Computed values

According to r²SCAN+rVV10, w-Zn0.67Mg0.33O with 2.08% Ge and 2.08% compensating vacancies on the cation sublattice (zero pressure, one Zn30Mg16GeO48 SQS, single-domain state) (remark: this method missed its lab check) has a piezoelectric coefficient d33 of 16.7 pm/V, a piezoelectric coefficient d31 of -7.2 pm/V, a piezoelectric coefficient d15 of -11.0 pm/V and a film piezoelectric modulus d33,f under substrate clamping, along c of 8.21 pm/V.